With r²SCAN with HSE06 band edges, we obtain for a Cl-for-Se substitution (Cl$_{Se}$) in Os1 Sb1 Se1 (space group No. 14) (growth conditions most conducive to defect formation) a formation energy with the Fermi level at midgap of 1.97 eV.

With DFT-r2SCAN, we obtain for a neutral In vacancy defect (Vac$_{In}$) in Ag1 Au9 In2 (space group No. 123) (In-rich conditions) a formation energy of 0.73 eV.

Calculations on the (100) surface of LaIr2Ge2 (space group P4/nmm) (ending in LaIr2Ge2 over LaIr2Ge2) with DFT-r2SCAN yield a perpendicular relaxation of the outermost lanthanum atoms away from the slab's central plane of -0.14 Å.

Calculations on a Mn-for-Ga substitution (Mn$_{Ga}$) in luzonite Ga$_3$AlAs$_4$ (space group No. 215) with DFT-HSE06 yield an acceptor level (1-/0) above E$_v$ of 0.05 eV and an acceptor level (1-/0) below E$_c$ of 1.61 eV.

Calculations on the (210) facet of Ir1 Si1 V1 (space group No. 62) (top layer Si, then V) with DFT-r2SCAN yield a WF of 4.74 eV.

With DFT-r2SCAN, we obtain for the (001) facet of Al1 Co2 Ga1 Ir2 Ti2 (space group No. 115) (top layer half a layer of TiGa, then CoIr) a local moment on the cobalt atoms nearest the surface of 1.58 Bohr magnetons.

Calculations on a neutral Si vacancy defect (Vac$_{Si}$) in La2 O4 Se1 Si1 (space group No. 57) (Si-rich conditions) with DFT-r2SCAN yield an unrelaxed defect formation energy of 14.98 eV and a change in total magnetic moment of 0.0 Bohr magnetons.

With DFT-r2SCAN, we obtain for a substitutionally disordered alloy of Mn$_{0.25}$Hf$_{0.75}$CoGe (space group No. 62) a mixing enthalpy of 20.8 meV per atom, a mixing enthalpy interaction parameter of 0.333 eV per shared site, a net spin magnetization of 0.58 Bohr magnetons per atom, a density ρ of 10.48 g cm⁻³ and an excess volume relative to Vegard's law of 1.3 %.

With r²SCAN with HSE06 band edges, we obtain for an Al vacancy defect (Vac$_{Al}$) in Al2 Ca1 O6 Si1 (space group No. 9) (at (0.01, 0.41, 0.52) on Wyckoff site 4a, growth optimized to form this defect) a formation energy with the Fermi level at midgap of 2.68 eV.

Calculations on a K-for-Ba substitution (K$_{Ba}$) in Ba2 C6 Mg1 N6 O6 (space group No. 148) with DD-RSH-CAM (remark: further charges may be stable) yield an acceptor level (1-/0) above E$_v$ of 1.36 eV and an acceptor level (1-/0) below E$_c$ of 6.00 eV.

Calculations on the (100) surface of MgPdAgGa (space group F-43m) (ending in half a plane of PdAg over MgGa) with DFT-r2SCAN yield a WF of 4.24 eV.

With DFT-r2SCAN, we obtain for a Cl-for-S substitution next to an O-for-S substitution (Cl$_{S}$–O$_{S}$) in 2H-WS$_2$ (space group No. 194) (remark: at or just beyond a band edge in HSE06) an acceptor level (1-/0) above E$_v$ of 1.22 eV.

With r²SCAN+rVV10, we obtain for Sr(HSeO3)2 (space group P-1) a computed electronic band gap of a single layer of 4.91 eV.

With DFT-r2SCAN, we obtain for the (001) facet of natrite (Na$_2$CO$_3$) (top layer half a layer of Na, then 2 O, from the bulk band edges) an ionization potential (IP) of 4.00 eV.

Calculations on an O vacancy defect (Vac$_{O}$) in Ag2 La2 O2 Se1 Te1 (space group No. 99) (growth conditions most conducive to defect formation) with r²SCAN with HSE06 band edges (remark: further charges may be stable) yield a formation energy with the Fermi level at midgap of 2.38 eV.

With DFT-r2SCAN, we obtain for a substitutionally disordered alloy of Co$_2$Fe$_{0.5}$Hf$_{0.5}$Al (space group No. 225) a mixing enthalpy of 47.6 meV per atom, a mixing enthalpy interaction parameter of 0.761 eV per shared site, a net spin magnetization of 0.75 Bohr magnetons per atom, a density ρ of 8.73 g cm⁻³ and an excess volume relative to Vegard's law of -0.1 %.